Computed values

Within DFT-r2SCAN, Ni12 Si3 V1 (P4/mmm) is found to have a states at the Fermi level of 0.30 per eV per atom.
In1 Sc2 (P63/mmc) was studied in DFT-r2SCAN, where its states at the Fermi level equals 0.88 per eV per atom.
Within DFT-r2SCAN, Rh6 Sb4 Sr1 (P-6m2) is found to have a states at the Fermi level of 0.53 per eV per atom.
Within DFT-r2SCAN, V3CAs (Cmcm) is found to have a states at the Fermi level of 0.66 per eV per atom.